First-principles data

Task: estimate the r²SCAN result for corundum-type Ta2Mg4O9.
Answer: self-trapped electron level depth 1.89 eV and self-trapping energy EST for electrons 0.65 eV

Task: estimate the r²SCAN result for the (210) orthorhombic RhTaGe surface (Pnma, orthorhombic).
Answer: r²SCAN ΔE_ads(F) -1.899 eV